Formula; Case; Theory; Result
gaseous Pd(O2CH); name: (formato)palladium; ωB97X-D3(BJ); "Hirshfeld charge of the palladium atom 0.51 e; Hirshfeld charge on the formato ligand -0.51 e; integrated spin density on the Pd atom (Hirshfeld partitioning) 0.82; Hirshfeld spin population on the formato ligand 0.18"
gaseous Pd(hfac)⁺; singlet, cation of: (hexafluoroacetylacetonato)palladium; ωB97X-D3(BJ); "Hirshfeld charge of the palladium atom 0.90 e; Hirshfeld charge on the hexafluoroacetylacetonato ligand 0.10 e"